DFT results

Q: What does r²SCAN+U give for CrV5O12 (C2)?
A: The hole mass (at 5° from [10−1]) is 7.9 m_e, the hole mass (along b) is 15 m_e and the hole mass (at 28° from the normal to the ab plane) is 27 m_e.

Q: What does r²SCAN+rVV10 give for C<sub>10</sub>H<sub>6</sub>I<sub>2</sub> (#9)?
A: The hole mass (at 12° from c) is 4.8 m_e, the hole mass (at 12° from the normal to the bc plane) is 8.0 m_e and the hole mass (along b) is 16 m_e.

Q: What does r²SCAN+U+rVV10 give for Mg2CoCl6 (P-31m)?
A: The hole mass (in the ab plane) is 11 m_e and the hole mass (along c) is 32 m_e.

Task: estimate the r2SCAN meta-GGA result for the sodium copper rhodium fluoride NaCuRhF<sub>6</sub> (#102).
Answer: hole mass (in the ab plane) 7.3 m_e